DFT results

[r2SCAN] Ca2Ag3Sn2 (C2/m): optical reflectivity R at 450 nm = 53 %, optical reflectivity R at 550 nm = 58 %, optical reflectivity R at 633 nm = 58 %, optical reflectivity R at 650 nm = 58 %
[r2SCAN] Ir2TaScCa (#119): optical reflectivity R at 450 nm = 41 %, optical reflectivity R at 550 nm = 45 %, optical reflectivity R at 633 nm = 44 %, optical reflectivity R at 650 nm = 45 %
[r2SCAN] Sc4Y2Si3O2 (#139): optical reflectivity R at 450 nm = 41 %, optical reflectivity R at 550 nm = 41 %, optical reflectivity R at 633 nm = 42 %, optical reflectivity R at 650 nm = 42 %
[r2SCAN+rVV10] Sc3C2 (#166): optical reflectivity R at 450 nm = 41 %, optical reflectivity R at 550 nm = 40 %, optical reflectivity R at 633 nm = 41 %, optical reflectivity R at 650 nm = 41 %
[r2SCAN] Zr4HfC5 (#139): optical reflectivity R at 450 nm = 39 %, optical reflectivity R at 550 nm = 43 %, optical reflectivity R at 633 nm = 46 %, optical reflectivity R at 650 nm = 46 %
[r2SCAN] GaRuV6 (#200): optical reflectivity R at 450 nm = 59 %, optical reflectivity R at 550 nm = 62 %, optical reflectivity R at 633 nm = 66 %, optical reflectivity R at 650 nm = 67 %
[r2SCAN] Ru2Y3Ge (#123): optical reflectivity R at 450 nm = 43 %, optical reflectivity R at 550 nm = 51 %, optical reflectivity R at 633 nm = 57 %, optical reflectivity R at 650 nm = 57 %
[r2SCAN] Ta5MnFe4 (P4/mmm): optical reflectivity R at 450 nm = 55 %, optical reflectivity R at 550 nm = 55 %, optical reflectivity R at 633 nm = 54 %, optical reflectivity R at 650 nm = 54 %
[r2SCAN] CoGaGe (P4/nmm): optical reflectivity R at 450 nm = 42 %, optical reflectivity R at 550 nm = 43 %, optical reflectivity R at 633 nm = 43 %, optical reflectivity R at 650 nm = 42 %
[r2SCAN] BiPd2Mg6 (#71): optical reflectivity R at 450 nm = 63 %, optical reflectivity R at 550 nm = 70 %, optical reflectivity R at 633 nm = 70 %, optical reflectivity R at 650 nm = 71 %
[r2SCAN] Ta2MoMn (Pmma): optical reflectivity R at 450 nm = 57 %, optical reflectivity R at 550 nm = 58 %, optical reflectivity R at 633 nm = 56 %, optical reflectivity R at 650 nm = 56 %
[r2SCAN+rVV10] InSn2Se3 (I4/mmm): optical reflectivity R at 450 nm = 59 %, optical reflectivity R at 550 nm = 55 %, optical reflectivity R at 633 nm = 53 %, optical reflectivity R at 650 nm = 53 %
[r2SCAN] YCoNiSi2 (I-4m2): optical reflectivity R at 450 nm = 37 %, optical reflectivity R at 550 nm = 39 %, optical reflectivity R at 633 nm = 48 %, optical reflectivity R at 650 nm = 51 %
[r2SCAN+rVV10] Y4SiSbTe2 (#10): optical reflectivity R at 450 nm = 31 %, optical reflectivity R at 550 nm = 37 %, optical reflectivity R at 633 nm = 37 %, optical reflectivity R at 650 nm = 37 %
[r2SCAN] AgNi2Sr2 (#71): optical reflectivity R at 450 nm = 51 %, optical reflectivity R at 550 nm = 49 %, optical reflectivity R at 633 nm = 52 %, optical reflectivity R at 650 nm = 52 %
[r2SCAN] ScY3 (#25): optical reflectivity R at 450 nm = 58 %, optical reflectivity R at 550 nm = 53 %, optical reflectivity R at 633 nm = 54 %, optical reflectivity R at 650 nm = 53 %
[r2SCAN] RhLaPN (#129): optical reflectivity R at 450 nm = 32 %, optical reflectivity R at 550 nm = 27 %, optical reflectivity R at 633 nm = 31 %, optical reflectivity R at 650 nm = 32 %
[r2SCAN] MnMoNb2 (#225): optical reflectivity R at 450 nm = 60 %, optical reflectivity R at 550 nm = 59 %, optical reflectivity R at 633 nm = 56 %, optical reflectivity R at 650 nm = 55 %
[r2SCAN] Ga5ZnIr6 (#71): optical reflectivity R at 450 nm = 46 %, optical reflectivity R at 550 nm = 46 %, optical reflectivity R at 633 nm = 48 %, optical reflectivity R at 650 nm = 49 %
[r2SCAN] PdNiBaSb2 (#119): optical reflectivity R at 450 nm = 37 %, optical reflectivity R at 550 nm = 41 %, optical reflectivity R at 633 nm = 50 %, optical reflectivity R at 650 nm = 52 %
[r2SCAN] AuZr2HfN (#123): optical reflectivity R at 450 nm = 55 %, optical reflectivity R at 550 nm = 53 %, optical reflectivity R at 633 nm = 51 %, optical reflectivity R at 650 nm = 50 %
[r2SCAN] PdCu6Au (P4/mmm): optical reflectivity R at 450 nm = 57 %, optical reflectivity R at 550 nm = 65 %, optical reflectivity R at 633 nm = 71 %, optical reflectivity R at 650 nm = 72 %
[r2SCAN] InAuAg6 (#123): optical reflectivity R at 450 nm = 81 %, optical reflectivity R at 550 nm = 87 %, optical reflectivity R at 633 nm = 88 %, optical reflectivity R at 650 nm = 88 %
[r2SCAN] Al4CuLa3 (#59): optical reflectivity R at 450 nm = 57 %, optical reflectivity R at 550 nm = 59 %, optical reflectivity R at 633 nm = 57 %, optical reflectivity R at 650 nm = 58 %